Computed values

[r2SCAN+rVV10] Ba3Sn2P4 in C2/c: formation enthalpy = -0.87 eV/atom
[DFT-r2SCAN] BaRhSn2Ge in I4mm: nearest-neighbour bond length d(Rh–Ge) = 2.41 Å, nearest-neighbour bond length d(Rh–Sn) = 2.65 Å, nearest-neighbour bond length d(Ba–Ge) = 3.46 Å